DFT results

BaPbZr<sub>2</sub>O<sub>6</sub> in Amm2, #38
functional: WC
volume: 14.6 Å³/atom

Sn2S3Se in C2/m
functional: TM
remark: doubtful: it includes the strain energy of another functional's geometry
formation energy: -0.54 eV/atom